PBE+D3(BJ) gives a two-dimensional structure of Sb2SeTe2 [R3m] (3 ML) (remark: doubtful) a CBM depth below vacuum of 4.90 eV.